- V_O filled by two H in low-density amorphous InGaZnO4 (mass density 5.53 g/cm³): HSE (remark: a learned potential made the glass; not checked against measurements; the RPA puts such levels lower in energy) site-to-site variation (standard deviation) of the +2/0 defect level 0.17 eV, standard deviation among sites of the charge-state transition level (+2/0), after any energetically downhill hop in either charge state 0.18 eV